Computed values

When a Ga atom (neighbours O at 1.84, 1.89, 1.91 and 1.93 Å; nearest metal Ga at 3.13 Å; 4.45 Å from the defect) at an O vacancy (charge +1; the missing O was bonded to 2 In and 2 Ga; nearest metals Ga at 2.1 Å, In at 2.2 Å, In at 2.2 Å, Ga at 2.6 Å and Ga at 3.1 Å) in non-crystalline In-Ga oxide of metal composition In:Ga = 1:5 is calculated with HSE06 on r2SCAN geometries (remark: not checked against measurements; a learned potential made the glass; this method's Ga and In couplings were 30 to 70% too small in two measured radicals; the isotropic part lacks core polarization; this form is never the stable one in HSE06), the Ga-69 isotropic HFCC is 117 MHz, the ⁶⁹Ga principal hyperfine coupling (smallest in magnitude) is 113 MHz, the intermediate-magnitude principal value of the ⁶⁹Ga hyperfine tensor is 114 MHz and the principal value of A(⁶⁹Ga) with the largest magnitude is 124 MHz.

We ran LAK on r2SCAN geometries on a Ga atom (neighbours O at 1.84, 1.87 and 1.98 Å; nearest metal Ga at 2.86 Å; 1.95 Å from the defect) with the most spin in its sphere at an O vacancy holding one H (charge 0; as H on metal; the missing O was bonded to 2 Ga and 1 Zn; nearest metals Ga at 1.6 Å, Ga at 2.0 Å, Zn at 2.2 Å, Ga at 3.3 Å and Ga at 3.5 Å) in non-crystalline Ga-Zn oxide of metal composition Ga:Zn = 1:1 (remark: not checked against measurements; a learned potential made the glass; it may ionize in a larger cell; the isotropic part lacks core polarization; this form is never the stable one in HSE06) and found that its Ga-69 isotropic HFCC is 3845 MHz, its ⁶⁹Ga principal hyperfine coupling (smallest in magnitude) is 3769 MHz, its intermediate-magnitude principal value of the ⁶⁹Ga hyperfine tensor is 3770 MHz and its principal value of A(⁶⁹Ga) with the largest magnitude is 3997 MHz.